First-principles data

Formula  Symmetry  Theory  Result
cubic PtPbBi  F4̄3m  r2SCAN+rVV10  photon-energy span of the hyperbolic band 0.00 eV; metric chroma (C*) 18; color coordinate L* 80; a* (CIE 1976 L*a*b*) 8; b* color value (+ yellow, − blue) 16; minimum plasma energy over polarizations 6.73 eV
orthorhombic CaNiGe₂  Cmcm  r²SCAN  photon-energy span of the hyperbolic band 0.00 eV; metric chroma (C*) 6; color coordinate L* 70; a* (CIE 1976 L*a*b*) 5; b* color value (+ yellow, − blue) 4; minimum plasma energy over polarizations 3.96 eV
tetragonal CaIr₂Ge₂  I4/mmm  r2SCAN+rVV10  photon-energy span of the hyperbolic band 0.00 eV; metric chroma (C*) 9; color coordinate L* 72; a* (CIE 1976 L*a*b*) -3; b* color value (+ yellow, − blue) 8; minimum plasma energy over polarizations 3.89 eV
hexagonal AlB  P6₃/mmc  r²SCAN  photon-energy span of the hyperbolic band 0.20 eV; metric chroma (C*) 4; color coordinate L* 90; a* (CIE 1976 L*a*b*) 2; b* color value (+ yellow, − blue) 4; minimum plasma energy over polarizations 9.57 eV
Sn2SbTe  R-3m  r²SCAN  photon-energy span of the hyperbolic band 0.00 eV; metric chroma (C*) 4; color coordinate L* 88; a* (CIE 1976 L*a*b*) -1; b* color value (+ yellow, − blue) -4; minimum plasma energy over polarizations 6.26 eV
orthorhombic Rb₃Au₇  Cmmm  r2SCAN+rVV10  photon-energy span of the hyperbolic band 0.15 eV; metric chroma (C*) 10; color coordinate L* 67; a* (CIE 1976 L*a*b*) 1; b* color value (+ yellow, − blue) -10; minimum plasma energy over polarizations 2.55 eV
tetragonal Sc₂RuHg  P4/mmm  r²SCAN  photon-energy span of the hyperbolic band 0.00 eV; metric chroma (C*) 5; color coordinate L* 72; a* (CIE 1976 L*a*b*) 5; b* color value (+ yellow, − blue) 2; minimum plasma energy over polarizations 4.72 eV
rhombohedral ThSn₄Sb₅  R3̄m  r²SCAN  photon-energy span of the hyperbolic band 0.00 eV; metric chroma (C*) 3; color coordinate L* 88; a* (CIE 1976 L*a*b*) -2; b* color value (+ yellow, − blue) -2; minimum plasma energy over polarizations 2.72 eV
orthorhombic CuBeAl  Imma  r²SCAN  photon-energy span of the hyperbolic band 0.00 eV; metric chroma (C*) 5; color coordinate L* 83; a* (CIE 1976 L*a*b*) -4; b* color value (+ yellow, − blue) -3; minimum plasma energy over polarizations 5.73 eV
tetragonal BaMg₂Cd₂  P4/nmm  r²SCAN  photon-energy span of the hyperbolic band 0.00 eV; metric chroma (C*) 6; color coordinate L* 79; a* (CIE 1976 L*a*b*) 6; b* color value (+ yellow, − blue) 0.00; minimum plasma energy over polarizations 3.67 eV
monoclinic YMg₂S₃  C2/m  r²SCAN  photon-energy span of the hyperbolic band 0.00 eV; metric chroma (C*) 6; color coordinate L* 42; a* (CIE 1976 L*a*b*) 4; b* color value (+ yellow, − blue) 5; minimum plasma energy over polarizations 2.56 eV
hexagonal Sc₂HfAs₂Te  P6₃/mmc  r²SCAN  photon-energy span of the hyperbolic band 0.00 eV; metric chroma (C*) 8; color coordinate L* 63; a* (CIE 1976 L*a*b*) 8; b* color value (+ yellow, − blue) 0.00; minimum plasma energy over polarizations 1.36 eV
SrZn2Al2  I4/mmm  r2SCAN+rVV10  photon-energy span of the hyperbolic band 0.00 eV; metric chroma (C*) 2; color coordinate L* 80; a* (CIE 1976 L*a*b*) -2; b* color value (+ yellow, − blue) -1; minimum plasma energy over polarizations 5.64 eV
orthorhombic LuGaH  Cmcm  r2SCAN+rVV10  photon-energy span of the hyperbolic band 0.00 eV; metric chroma (C*) 11; color coordinate L* 74; a* (CIE 1976 L*a*b*) 4; b* color value (+ yellow, − blue) 11; minimum plasma energy over polarizations 3.92 eV
orthorhombic NbPdSi  Pnma  r²SCAN  photon-energy span of the hyperbolic band 0.00 eV; metric chroma (C*) 3; color coordinate L* 78; a* (CIE 1976 L*a*b*) -2; b* color value (+ yellow, − blue) 2; minimum plasma energy over polarizations 2.69 eV
rhombohedral YHCl  R3̄m  r²SCAN  photon-energy span of the hyperbolic band 0.13 eV; metric chroma (C*) 3; color coordinate L* 62; a* (CIE 1976 L*a*b*) 1; b* color value (+ yellow, − blue) 3; flat-surface solar absorptance 70 %
tetragonal LuNi₂Si₂  I4/mmm  r²SCAN  photon-energy span of the hyperbolic band 0.00 eV; metric chroma (C*) 9; color coordinate L* 72; a* (CIE 1976 L*a*b*) 6; b* color value (+ yellow, − blue) 8; minimum plasma energy over polarizations 4.68 eV
tetragonal SrMg₂In₂  I4/mmm  r2SCAN+rVV10  photon-energy span of the hyperbolic band 0.00 eV; metric chroma (C*) 15; color coordinate L* 82; a* (CIE 1976 L*a*b*) 0.00; b* color value (+ yellow, − blue) 15; minimum plasma energy over polarizations 4.92 eV
rhombohedral BaCu₄As₂  R3̄m  r²SCAN  photon-energy span of the hyperbolic band 0.00 eV; metric chroma (C*) 5; color coordinate L* 74; a* (CIE 1976 L*a*b*) 1; b* color value (+ yellow, − blue) 5; minimum plasma energy over polarizations 2.64 eV
tetragonal CaCu₂P₂  I4/mmm  r²SCAN  photon-energy span of the hyperbolic band 0.05 eV; metric chroma (C*) 4; color coordinate L* 73; a* (CIE 1976 L*a*b*) -2; b* color value (+ yellow, − blue) 3; minimum plasma energy over polarizations 2.85 eV
tetragonal Sc₄Se₄S  I4/m  r²SCAN  photon-energy span of the hyperbolic band 0.00 eV; metric chroma (C*) 13; color coordinate L* 50; a* (CIE 1976 L*a*b*) -7; b* color value (+ yellow, − blue) -10; minimum plasma energy over polarizations 3.44 eV
tetragonal RaCdBiP  P4/nmm  r2SCAN+rVV10  photon-energy span of the hyperbolic band 1.22 eV; metric chroma (C*) 8; color coordinate L* 60; a* (CIE 1976 L*a*b*) 2; b* color value (+ yellow, − blue) -8; minimum plasma energy over polarizations 0.77 eV
SrCu2In  R-3m  r²SCAN  photon-energy span of the hyperbolic band 0.30 eV; metric chroma (C*) 10; color coordinate L* 79; a* (CIE 1976 L*a*b*) 5; b* color value (+ yellow, − blue) 8; minimum plasma energy over polarizations 2.73 eV
cuprostibite (Cu₂Sb)  -  r²SCAN  photon-energy span of the hyperbolic band 0.00 eV; metric chroma (C*) 9; color coordinate L* 76; a* (CIE 1976 L*a*b*) -6; b* color value (+ yellow, − blue) -7; minimum plasma energy over polarizations 5.71 eV
Tl-1201 (TlSr₂CuO₅)  -  r2SCAN+rVV10  photon-energy span of the hyperbolic band 0.06 eV; metric chroma (C*) 7; color coordinate L* 51; a* (CIE 1976 L*a*b*) 5; b* color value (+ yellow, − blue) 4; minimum plasma energy over polarizations 1.16 eV
LuNiSi2  Cmcm  r²SCAN  photon-energy span of the hyperbolic band 0.00 eV; metric chroma (C*) 4; color coordinate L* 75; a* (CIE 1976 L*a*b*) -3; b* color value (+ yellow, − blue) 2; minimum plasma energy over polarizations 4.02 eV
Heusler Pd₂ZrIn  -  r²SCAN  photon-energy span of the hyperbolic band 0.00 eV; metric chroma (C*) 6; color coordinate L* 69; a* (CIE 1976 L*a*b*) -4; b* color value (+ yellow, − blue) 4; minimum plasma energy over polarizations 4.37 eV
PdSeS  P212121  r²SCAN  photon-energy span of the hyperbolic band 0.00 eV; metric chroma (C*) 6; color coordinate L* 69; a* (CIE 1976 L*a*b*) 6; b* color value (+ yellow, − blue) 2; flat-surface solar absorptance 58 %
CaIrN  P42/mmc  r2SCAN+rVV10  photon-energy span of the hyperbolic band 0.21 eV; metric chroma (C*) 22; color coordinate L* 72; a* (CIE 1976 L*a*b*) 18; b* color value (+ yellow, − blue) -12; minimum plasma energy over polarizations 2.49 eV
orthorhombic Li₂BaPt  Pmmn  r²SCAN  photon-energy span of the hyperbolic band 0.00 eV; metric chroma (C*) 21; color coordinate L* 77; a* (CIE 1976 L*a*b*) 8; b* color value (+ yellow, − blue) 20; minimum plasma energy over polarizations 2.06 eV
orthorhombic CaPtSn  Pnma  r2SCAN+rVV10  photon-energy span of the hyperbolic band 0.00 eV; metric chroma (C*) 14; color coordinate L* 73; a* (CIE 1976 L*a*b*) 12; b* color value (+ yellow, − blue) 6; minimum plasma energy over polarizations 3.15 eV
tetragonal VPt₈  I4/mmm  r²SCAN  photon-energy span of the hyperbolic band 0.00 eV; metric chroma (C*) 2; color coordinate L* 90; a* (CIE 1976 L*a*b*) 0.00; b* color value (+ yellow, − blue) 2; minimum plasma energy over polarizations 5.30 eV